Calculated properties

[r²SCAN] SrBiO3 (strontium bismuth oxide) (space group R-3, rhombohedral): shortest Bi–O bond length = 2.12 Å, shortest Sr–O bond length = 2.49 Å
[r²SCAN] CaZnAs (space group C2/m): Pugh's ratio B/G = 1.94, longitudinal acoustic velocity = 4.63 km s⁻¹, transverse sound velocity = 2.56 km s⁻¹, average speed of sound = 2.85 km s⁻¹, θ_D = 300 K, theoretical minimum κ_L = 0.68 W/mK
[r²SCAN] Sc5Ge2Sb2 (space group Cmce, orthorhombic): size of the Sb NMR quadrupolar coupling C_Q = 53.9 MHz, highest NQR transition frequency for Sb = 15.3 MHz
[r2SCAN+rVV10] Fr2ReI6 (francium rhenium iodide) (space group Fm-3m, cubic): magnetic ordering temperature in the mean-field approximation = 28 K, Curie–Weiss θ = -85 K, spin-wave bandwidth = 9.8 meV